Simulation summary

r2SCAN gives GaIrO$_4$ (space group P2$_1$/c, no. 14) an average Bader volume per Ga atom of 7.0 Å3, an average Bader volume per Ir atom of 11.2 Å3 and an average Bader volume per O atom of 11.0 Å3.

r²SCAN+rVV10 gives C$_{17}$H$_{17}$BrN$_2$ (space group P$\bar{1}$, no. 2) an average Bader volume per C atom of 9.8 Å3, an average Bader volume per H atom of 6.5 Å3, an average Bader volume per N atom of 11.0 Å3 and an average Bader volume per Br atom of 36.6 Å3.

r2SCAN predicts that PtCu$_{14}$Zn (space group Amm2, no. 38) has an average Bader volume per Pt atom of 17.6 Å3, an average Bader volume per Cu atom of 11.5 Å3 and an average Bader volume per Zn atom of 11.0 Å3.

r2SCAN gives AgMoO6Ti (space group No. 1) an average Bader volume per Ag atom of 15.3 Å3, an average Bader volume per Ti atom of 7.0 Å3, an average Bader volume per Mo atom of 8.7 Å3 and an average Bader volume per O atom of 12.9 Å3.

r2SCAN gives YSc4Ag5 (space group P4/mmm) an average Bader volume per Y atom of 17.1 Å3, an average Bader volume per Sc atom of 12.2 Å3 and an average Bader volume per Ag atom of 28.2 Å3.

r²SCAN+rVV10 gives Cs$_2$GeTe$_2$S (space group C2/m, no. 12) an average Bader volume per Cs atom of 40.9 Å3, an average Bader volume per Ge atom of 17.5 Å3, an average Bader volume per Te atom of 55.8 Å3 and an average Bader volume per S atom of 35.1 Å3.

r2SCAN gives Y$_2$Mg$_3$Cu (space group R$\bar{3}$m, no. 166) an average Bader volume per Y atom of 21.8 Å3, an average Bader volume per Mg atom of 13.7 Å3 and an average Bader volume per Cu atom of 36.7 Å3.

r2SCAN predicts that CsC$_4$O$_2$N$_2$H$_3$S (space group C2/m, no. 12) has an average Bader volume per Cs atom of 37.7 Å3, an average Bader volume per C atom of 8.2 Å3, an average Bader volume per O atom of 17.9 Å3, an average Bader volume per N atom of 14.5 Å3, an average Bader volume per H atom of 3.6 Å3 and an average Bader volume per S atom of 34.8 Å3.

r²SCAN+rVV10 gives C$_{10}$H$_{10}$CoF$_6$O$_5$ (space group P$\bar{1}$, no. 2) an average Bader volume per Co atom of 8.8 Å3, an average Bader volume per H atom of 5.7 Å3, an average Bader volume per C atom of 8.2 Å3, an average Bader volume per O atom of 15.0 Å3 and an average Bader volume per F atom of 15.3 Å3.

r2SCAN predicts that AuNScTi2 (space group No. 123) has an average Bader volume per Sc atom of 9.9 Å3, an average Bader volume per Ti atom of 10.6 Å3, an average Bader volume per Au atom of 30.9 Å3 and an average Bader volume per N atom of 12.1 Å3.

r2SCAN gives Nb4Pt (space group C2/m) an average Bader volume per Nb atom of 16.2 Å3 and an average Bader volume per Pt atom of 21.4 Å3.

r2SCAN predicts that Ba$_2$Ag$_2$In (space group P4/mbm, no. 127) has an average Bader volume per Ba atom of 29.5 Å3, an average Bader volume per Ag atom of 31.5 Å3 and an average Bader volume per In atom of 41.3 Å3.

r²SCAN+U+rVV10 predicts that Cs$_2$VI$_2$Br$_4$ (space group I4/mmm, no. 139) has an average Bader volume per Cs atom of 37.1 Å3, an average Bader volume per V atom of 9.9 Å3, an average Bader volume per I atom of 45.4 Å3 and an average Bader volume per Br atom of 36.7 Å3.

r2SCAN gives Ta$_4$Nb$_4$Tc (space group I4/mmm, no. 139) an average Bader volume per Ta atom of 17.6 Å3, an average Bader volume per Nb atom of 16.9 Å3 and an average Bader volume per Tc atom of 19.3 Å3.

r2SCAN gives ScTaPt$_2$Sn$_2$ (space group Pmn2$_1$, no. 31) an average Bader volume per Sc atom of 11.3 Å3, an average Bader volume per Ta atom of 15.7 Å3, an average Bader volume per Pt atom of 26.6 Å3 and an average Bader volume per Sn atom of 22.2 Å3.

r2SCAN predicts that YScP$_2$ (space group P4/mmm, no. 123) has an average Bader volume per Y atom of 14.2 Å3, an average Bader volume per Sc atom of 11.3 Å3 and an average Bader volume per P atom of 29.2 Å3.